Formula	Symmetry	Case	Functional	Remark	Result	observed
IrSbTe	Pmn2$_1$, No. 31	-	r²SCAN	-	onset of strong absorption (10 per μm) 1.655 eV; reflectance at 589 nm 48.42 %; refractive index at 589 nm 5.084; extinction coefficient at 589 nm 1.552; refractive index at 193 nm 1.657; extinction coefficient at 193 nm 2.420	-
ZnCu$_2$GeS$_4$	Ama2, No. 40	-3% (001) biaxial strain	HSE	doubtful: the cell may not be fully relaxed	onset of strong absorption (10 per μm) 2.946 eV; reflectance at 589 nm 21.69 %; refractive index at 589 nm 2.739; extinction coefficient at 589 nm 0.098; refractive index at 193 nm 2.604; extinction coefficient at 193 nm 1.302	unstrained ZnCu2GeS4 (phase not stated): refractive index 2.65 (at 886 nm, at photon energy 1.4 eV)
Cu$_2$MgGeSe$_4$	I-4, No. 82	-	SOGGA	-	onset of strong absorption (10 per μm) 1.220 eV; reflectance at 589 nm 25.72 %; refractive index at 589 nm 2.750; extinction coefficient at 589 nm 0.863; refractive index at 193 nm 2.140; extinction coefficient at 193 nm 2.181	-
Ruddlesden–Popper Cd$_2$K$_3$F$_7$	I4/mmm, No. 139	-	r²SCAN	-	onset of strong absorption (10 per μm) 6.185 eV; reflectance at 589 nm 3.402 %; refractive index at 589 nm 1.452; extinction coefficient at 589 nm 0.000; refractive index at 193 nm 1.691; extinction coefficient at 193 nm 0.233	-
Zn$_5$HgS$_5$Se	P3m1, No. 156	-	revTPSS	-	onset of strong absorption (10 per μm) 3.089 eV; reflectance at 589 nm 22.36 %; refractive index at 589 nm 2.781; extinction coefficient at 589 nm 0.175; refractive index at 193 nm 2.389; extinction coefficient at 193 nm 1.800	-
Zn$_8$S$_5$Se$_2$Te	P3m1, No. 156	-	r²SCAN	-	onset of strong absorption (10 per μm) 3.534 eV; reflectance at 589 nm 20.75 %; refractive index at 589 nm 2.673; extinction coefficient at 589 nm 0.028; refractive index at 193 nm 2.398; extinction coefficient at 193 nm 2.273	-
Al$_2$IrCoBe$_8$	P-4m2, No. 115	P = 6 GPa	TASK	-	onset of strong absorption (10 per μm) 1.214 eV; reflectance at 589 nm 44.75 %; refractive index at 589 nm 4.553; extinction coefficient at 589 nm 1.458; refractive index at 193 nm 2.279; extinction coefficient at 193 nm 2.540	-
AuAlTiSe4	I-4	-	HSE	-	onset of strong absorption (10 per μm) 2.250 eV; reflectance at 589 nm 32.16 %; refractive index at 589 nm 3.618; extinction coefficient at 589 nm 0.094; refractive index at 193 nm 2.005; extinction coefficient at 193 nm 1.292	-
Y₂SiCrO₈	I4̄	under 4 GPa pressure	HSE	-	onset of strong absorption (10 per μm) 2.283 eV; reflectance at 589 nm 21.71 %; refractive index at 589 nm 2.737; extinction coefficient at 589 nm 0.136; refractive index at 193 nm 1.893; extinction coefficient at 193 nm 0.740	-
MoPb$_3$O$_6$	C2/m, No. 12	-2% (001) biaxial strain	HSE12s	-	onset of strong absorption (10 per μm) 3.152 eV; reflectance at 589 nm 22.67 %; refractive index at 589 nm 2.818; extinction coefficient at 589 nm 0.000; refractive index at 193 nm 2.067; extinction coefficient at 193 nm 1.476	-
AgRbSiCl$_6$	P312, No. 149	P = 4 GPa	GGA-PBEsol	-	onset of strong absorption (10 per μm) 4.958 eV; reflectance at 589 nm 10.62 %; refractive index at 589 nm 1.967; extinction coefficient at 589 nm 0.000; refractive index at 193 nm 2.219; extinction coefficient at 193 nm 0.341	-
BiLi$_3$O$_4$	I-43m, No. 217	at the lattice parameters of Li$_3$NbO$_4$	MGGAC	-	onset of strong absorption (10 per μm) 3.167 eV; reflectance at 589 nm 12.31 %; refractive index at 589 nm 2.081; extinction coefficient at 589 nm 0.000; refractive index at 193 nm 1.764; extinction coefficient at 193 nm 0.247	-
Bi$_2$Ag$_3$Na$_3$	R-3m, No. 166	-	GGA-PBEsol	-	onset of strong absorption (10 per μm) 0.930 eV	-
Ag$_2$MnMgCs$_2$S$_4$	C222, No. 21	-	HSE	-	onset of strong absorption (10 per μm) 4.108 eV; reflectance at 589 nm 12.95 %; refractive index at 589 nm 2.124; extinction coefficient at 589 nm 0.000; refractive index at 193 nm 2.019; extinction coefficient at 193 nm 1.403	-
CdPb$_3$S$_4$	P-43m, No. 215	-	r²SCAN	-	onset of strong absorption (10 per μm) 2.313 eV; reflectance at 589 nm 26.48 %; refractive index at 589 nm 3.090; extinction coefficient at 589 nm 0.291; refractive index at 193 nm 1.222; extinction coefficient at 193 nm 1.792	-
Bi$_4$Sr$_4$K$_2$RbCs	I4mm, No. 107	+1.6% biaxial (001) strain at constant perpendicular cell length	GGA-PBEsol	-	onset of strong absorption (10 per μm) 1.648 eV; reflectance at 589 nm 36.76 %; refractive index at 589 nm 3.718; extinction coefficient at 589 nm 1.121; refractive index at 193 nm 0.767; extinction coefficient at 193 nm 0.892	-
BaTeF$_6$	C2, No. 5	-	HSE12s	-	onset of strong absorption (10 per μm) 6.171 eV; reflectance at 589 nm 5.716 %; refractive index at 589 nm 1.628; extinction coefficient at 589 nm 0.000; refractive index at 193 nm 2.141; extinction coefficient at 193 nm 0.547	-
Bi$_3$Ba$_4$LiO$_{12}$	Im-3m, No. 229	-	evGW@r²SCAN	-	onset of strong absorption (10 per μm) 3.599 eV; reflectance at 589 nm 13.46 %; refractive index at 589 nm 2.159; extinction coefficient at 589 nm 0.000; refractive index at 193 nm 2.161; extinction coefficient at 193 nm 0.476	-
Li2HfSSe2	C2/m	-	r²SCAN	-	onset of strong absorption (10 per μm) 2.417 eV; reflectance at 589 nm 25.99 %; refractive index at 589 nm 3.064; extinction coefficient at 589 nm 0.204; refractive index at 193 nm 2.097; extinction coefficient at 193 nm 1.802	-
Ba2BiTaO6	R-3	at 6 GPa	r²SCAN	-	onset of strong absorption (10 per μm) 3.563 eV; reflectance at 589 nm 16.73 %; refractive index at 589 nm 2.384; extinction coefficient at 589 nm 0.000; refractive index at 193 nm 2.145; extinction coefficient at 193 nm 1.585	-
high-pressure clinoenstatite (MgSiO$_3$)	-	+2% (100) biaxial strain	DD-RSH-CAM	doubtful	onset of strong absorption (10 per μm) 10.14 eV	-
MgBa$_2$SeO$_6$	Fm-3m, No. 225	-	DD-r²SCANH	-	onset of strong absorption (10 per μm) 5.338 eV; reflectance at 589 nm 10.10 %; refractive index at 589 nm 1.932; extinction coefficient at 589 nm 0.000; refractive index at 193 nm 1.996; extinction coefficient at 193 nm 0.160	-
KTlCa2Br6	R3	on the lattice of KTlPb2Br6	GGA-PBEsol	-	onset of strong absorption (10 per μm) 4.403 eV; reflectance at 589 nm 10.42 %; refractive index at 589 nm 1.954; extinction coefficient at 589 nm 0.000; refractive index at 193 nm 1.624; extinction coefficient at 193 nm 1.075	-
Cd2Hg2Se3S	Pm	-	HSE	-	onset of strong absorption (10 per μm) 2.440 eV; reflectance at 589 nm 21.09 %; refractive index at 589 nm 2.663; extinction coefficient at 589 nm 0.284; refractive index at 193 nm 2.330; extinction coefficient at 193 nm 1.817	-
HfLaSbO$_6$	P312, No. 149	-	r²SCAN	-	onset of strong absorption (10 per μm) 4.991 eV; reflectance at 589 nm 10.94 %; refractive index at 589 nm 1.989; extinction coefficient at 589 nm 0.000; refractive index at 193 nm 2.317; extinction coefficient at 193 nm 0.470	-
Ag2AsOF5	Imm2	+2% biaxial strain in the (001) plane	MS-PBEl	-	onset of strong absorption (10 per μm) 5.232 eV; reflectance at 589 nm 5.350 %; refractive index at 589 nm 1.600; extinction coefficient at 589 nm 0.042; refractive index at 193 nm 1.681; extinction coefficient at 193 nm 0.359	-
ZrPtS3Se	Pm	-	HLE16	-	onset of strong absorption (10 per μm) 1.468 eV; reflectance at 589 nm 42.21 %; refractive index at 589 nm 3.887; extinction coefficient at 589 nm 1.738; refractive index at 193 nm 1.404; extinction coefficient at 193 nm 1.290	-
InCd$_2$NaS$_4$	Cm, No. 8	-	HSE	-	onset of strong absorption (10 per μm) 3.688 eV; reflectance at 589 nm 15.84 %; refractive index at 589 nm 2.322; extinction coefficient at 589 nm 0.001; refractive index at 193 nm 2.313; extinction coefficient at 193 nm 1.167	-
TiZr2S5Se	Cm	-2.25% biaxial strain in the (001) plane	rev-vdW-DF2	-	onset of strong absorption (10 per μm) 1.137 eV; reflectance at 589 nm 44.82 %; refractive index at 589 nm 3.444; extinction coefficient at 589 nm 2.284; refractive index at 193 nm 1.661; extinction coefficient at 193 nm 1.993	-
PbCaK$_2$I$_6$	Fm-3m, No. 225	at the lattice parameters of K$_2$CaPbBr$_6$	DSH	-	onset of strong absorption (10 per μm) 4.752 eV; reflectance at 589 nm 12.13 %; refractive index at 589 nm 2.069; extinction coefficient at 589 nm 0.000; refractive index at 193 nm 2.297; extinction coefficient at 193 nm 1.056	-
SiO$_2$	P6$_3$22, No. 182	uniaxially strained by -2.4% along [11-20]	mBJ	-	onset of strong absorption (10 per μm) 10.78 eV; reflectance at 589 nm 2.262 %; refractive index at 589 nm 1.354; extinction coefficient at 589 nm 0.000; refractive index at 193 nm 1.406; extinction coefficient at 193 nm 0.000	unstrained SiO2 (phase not stated): refractive index 1.55 (mean index)
As$_4$GeS$_8$	F-43m, No. 216	P = 4.5 GPa	GGA-PBEsol	-	onset of strong absorption (10 per μm) 1.586 eV; reflectance at 589 nm 38.18 %; refractive index at 589 nm 4.147; extinction coefficient at 589 nm 0.585; refractive index at 193 nm 1.341; extinction coefficient at 193 nm 2.333	-